Q: What does MACE-MPA-0 (machine-learned potential) give for monoclinic FeCo<sub>4</sub>Pd<sub>3</sub>Pt<sub>3</sub>Cu [Pm, #6]?
A: The transverse elastic wave velocity in the polycrystal is 2.594 km/s and the θ<sub>D</sub> from elastic constants is 361.4 K.

Q: What does SevenNet-l3i5 (machine-learned potential) give for monoclinic CsPbInBr<sub>4</sub>Cl<sub>2</sub> [C2, #5]?
A: The transverse elastic wave velocity in the polycrystal is 1.010 km/s and the θ<sub>D</sub> from elastic constants is 96.43 K.

Task: estimate the HSE06 result for HfTa3 [P4/mmm].
Answer: transverse elastic wave velocity in the polycrystal 1.689 km/s and θ<sub>D</sub> from elastic constants 212.9 K

Q: What does SevenNet-l3i5 (machine-learned potential) give for monoclinic V<sub>4</sub>Cr<sub>4</sub>Mo [Cm, #8]?
A: The transverse elastic wave velocity in the polycrystal is 2.638 km/s and the θ<sub>D</sub> from elastic constants is 380.4 K.

Q: What does PET-OMat-S (machine-learned potential) give for Rb3K3Cd6As5P [P31m]?
A: The transverse elastic wave velocity in the polycrystal is 1.962 km/s and the θ<sub>D</sub> from elastic constants is 203.5 K.

Task: estimate the rigid-ion Morse (force field) result for triclinic Mg<sub>5</sub>Zn<sub>7</sub>Ge<sub>6</sub>O<sub>24</sub> [P1, #1].
Answer: transverse elastic wave velocity in the polycrystal 2.709 km/s and θ<sub>D</sub> from elastic constants 383.7 K

Q: What does MACE-MPA-0 (machine-learned potential) give for Cd3HgSSe3 [Amm2]?
A: The transverse elastic wave velocity in the polycrystal is 1.524 km/s and the θ<sub>D</sub> from elastic constants is 165.2 K.

Q: What does PBEsol give for Cd3SSeTe [Cc]?
A: The transverse elastic wave velocity in the polycrystal is 1.649 km/s and the θ<sub>D</sub> from elastic constants is 180.5 K.

Task: estimate the PBEsol result for Fe5Co2Pt2Ni [P4mm].
Answer: transverse elastic wave velocity in the polycrystal 2.881 km/s and θ<sub>D</sub> from elastic constants 419.1 K

Q: What does PBEsol give for monoclinic Al<sub>2</sub>Si<sub>2</sub>O<sub>7</sub> [C2/m, #12]?
A: The transverse elastic wave velocity in the polycrystal is 4.821 km/s and the θ<sub>D</sub> from elastic constants is 751.9 K.

Task: estimate the PBEsol result for monoclinic Mg<sub>2</sub>Hg<sub>2</sub>Se<sub>3</sub>S [Pm, #6].
Answer: transverse elastic wave velocity in the polycrystal 1.628 km/s and θ<sub>D</sub> from elastic constants 183.0 K

Q: What does PET-MAD-S 1.6 (machine-learned potential) give for IrSn3Pb [Aem2]?
A: The transverse elastic wave velocity in the polycrystal is 1.722 km/s and the θ<sub>D</sub> from elastic constants is 197.1 K.